SnO, isolated sheet, uniaxial ε = -1.5% along the shortest lattice translation; HSE06@PBE; electron affinity: 2.18 eV
Ga<sub>2</sub>Si<sub>2</sub>O<sub>7</sub> (C2/c); DFT-PBEsol; crystal density: 4.178 g cm⁻³; average nearest-neighbor distance ⟨d<sub>NN</sub>⟩: 1.665 Å; length of lattice vector a: 6.971 Å; cell length b: 7.940 Å; cell length c: 9.431 Å; lattice angle β of the conventional cell: 110.5 deg
YPdGaO<sub>4</sub> (I4mm); DFT-PBE (remark: doubtful); mean density of states in a window of roughly ±0.2 eV centred on E<sub>F</sub>: 0.139 states/eV per atom
ordered Se<sub>1.5</sub>S<sub>5.5</sub>As (P-1), +1.6% [001] uniaxial strain; HSE06@PBE; calculated direct band gap: 1.601 eV
KScTi<sub>2</sub>O<sub>6</sub> (Pmm2); LAK (remark: doubtful); effective mass of electrons: 1.64 m0
RhPt (R-3m), -3% (10-10) biaxial strain; LDA (VWN); mean density of states in a window of roughly ±0.2 eV centred on E<sub>F</sub>: 1.534 states/eV per atom; Fermi velocity averaged over the Fermi surface: 4.541 10⁵ m/s
Ta<sub>2</sub>NbCrV<sub>2</sub>C<sub>4</sub> (Pm); WC; mean density of states in a window of roughly ±0.2 eV centred on E<sub>F</sub>: 0.598 states/eV per atom; largest local magnetic moment (spin contribution): 0.001 Bohr magnetons
ordered MgS<sub>0.5</sub>Se<sub>0.5</sub> (P-4m2), -1% (001) biaxial strain; DFT-PBEsol; strain-induced change in total energy: 0.682 meV per atom; mean in-plane stress σ<sub>∥</sub> (positive = tensile): -0.457 GPa
ZrGeSi<sub>2</sub>O<sub>8</sub> (C2/m), at 8 GPa; DFT (r2SCAN); length of lattice vector a: 8.670 Å; cell length b: 5.770 Å; cell length c: 4.381 Å; crystal density: 5.277 g cm⁻³; average nearest-neighbor distance ⟨d<sub>NN</sub>⟩: 1.807 Å; minimum distance from O to its nearest neighbors: 1.738 Å
ordered Sn<sub>0.25</sub>Si<sub>0.75</sub> (R3m), +3% [0001] uniaxial strain, lateral dimensions fixed; DFT-PBEsol; lowest zone-centre optic mode frequency (negative when imaginary): 79.99 1/cm
AgTlSe2 (R3m); DFT-PBEsol; crystal density: 6.872 g cm⁻³; average nearest-neighbor distance ⟨d<sub>NN</sub>⟩: 2.600 Å; length of lattice vector a: 4.339 Å; cell length c: 20.90 Å; minimum pair distance r<sub>min</sub> around Ag sites: 2.556 Å
FeVN<sub>2</sub> (R-3m); MACE-MPA-0 (machine-learned potential) (remark: doubtful: it relaxed to a cell whose proportions differ from the given one's by over 8%; without LO-TO splitting); maximum zone-center phonon frequency (no LO-TO splitting): 348 1/cm
In<sub>6</sub>PAs<sub>5</sub> (P3m1); DFT (LDA); crystal density: 5.623 g cm⁻³; average nearest-neighbor distance ⟨d<sub>NN</sub>⟩: 2.587 Å; length of lattice vector a: 4.239 Å; cell length c: 20.77 Å; average distance from the In site to its 4 nearest neighbors: 2.596 Å
rock-salt ScSb (Fm-3m); AM05; calculated band gap: 0.00 eV
RuCoNi2Si8 (P4mm); PET-OMat-S (machine-learned potential); lowest zone-centre optic mode frequency (negative when imaginary): 93.45 1/cm
ordered MnSe<sub>0.5</sub>Te<sub>0.5</sub> (P-6m2), +0.8% (0001) biaxial strain; DFT-PBE; largest local magnetic moment (spin contribution): 3.902 Bohr magnetons; strain-induced change in total energy: 0.430 meV per atom; mean in-plane stress σ<sub>∥</sub> (positive = tensile): 0.683 GPa